Simulation summary

OH-terminated α-cristobalite SiO2(101) with 4.9 single Si-OH groups per nm², band of the antisymmetric Si-O stretch of O bonded to two Si (one mode per cell) at the reacting site before the step O-SiMe3* + MoO2Cl2 → O-MoO2Cl* + SiMe3Cl (earlier: SiMe3(NMe2) binds at O-H and loses NMe2 as HNMe2), lateral cell size 1.6 nm² by GGA-PBEsol (remark: not checked against measurements; rough, from few k-points) -> IIR per cell (in-plane, x + y) 12 km/mol